Calculated properties

formula & symmetry & system & functional & remark & result \\
\hline
SnS2 & - & sheet & PBEsol & - & hole mass (harmonic mean over directions) 0.833 m_e \\
TiZrBa$_{2}$O$_{6}$ & P4/mmm, tetragonal & +2% equibiaxial strain in (100) & LDA & doubtful & hole mass (harmonic mean over directions) 1.245 m_e \\
Ge4SSe2Te & Pm & - & rev-vdW-DF2 & - & hole mass (harmonic mean over directions) 0.536 m_e \\
Zr$_{2}$SrBaO$_{6}$ & P4/mmm, tetragonal & +3.6% equibiaxial strain in (001) & LDA & doubtful & hole mass (harmonic mean over directions) 1.290 m_e \\
hafnium titanate (HfTiO$_{4}$) & Pmmm, orthorhombic & - & PBEsol & - & hole mass (harmonic mean over directions) 2.192 m_e \\
SnGeSi$_{4}$O$_{12}$ & C2, monoclinic & -1% equibiaxial strain in (001) & revPBE+D3 & - & hole mass (harmonic mean over directions) 3.008 m_e \\
Si$_{2}$GeO$_{6}$ & C2, monoclinic & uniaxially strained by +0.5% along [010] & optB88-vdW & doubtful & hole mass (harmonic mean over directions) 3.572 m_e \\
Na$_{2}$As$_{2}$SnS$_{6}$ & P$\bar{3}$, trigonal & - & LDA & - & hole mass (harmonic mean over directions) 1.056 m_e \\
Zr$_{4}$HfS$_{5}$Se$_{5}$ & P3m1, trigonal & - & r2SCAN & - & hole mass (harmonic mean over directions) 0.291 m_e \\
MoWS$_{2}$Se$_{2}$ & P3m1, trigonal & P = 2 GPa & PBE & - & hole mass (harmonic mean over directions) 0.727 m_e \\
SnTi$_{2}$SiO$_{8}$ & Pmmm, orthorhombic & - & GLLB-SC & - & hole mass (harmonic mean over directions) 3.276 m_e \\
orthorhombic MgSiN2 & Pna21 & +1.6% biaxial strain in the (001) plane & mBJ & - & hole mass (harmonic mean over directions) 1.624 m_e \\
MgZn7O8 & Pm & -0.5% uniaxial strain along [001] & PBE & - & hole mass (harmonic mean over directions) 0.562 m_e; energy relative to the unstrained cell 0.072 meV/atom; uniaxial stress, positive in tension -0.585 GPa \\
MoW$_{3}$S$_{2}$Se$_{6}$ & P3m1, trigonal & - & GFN1-xTB (tight binding) & - & hole mass (harmonic mean over directions) 0.788 m_e \\
SnSi$_{4}$C$_{5}$ & P3m1, trigonal & - & GFN1-xTB (tight binding) & - & hole mass (harmonic mean over directions) 1.086 m_e; shear modulus (Hill average) 121.4 GPa; Young's modulus (Hill average) 302.7 GPa; elastic constant C11 398.7 GPa; elastic constant C12 123.0 GPa \\
Ga$_{4}$Se$_{3}$S & P3m1, trigonal & -4.5% equibiaxial strain in (0001) & LDA & - & hole mass (harmonic mean over directions) 0.374 m_e \\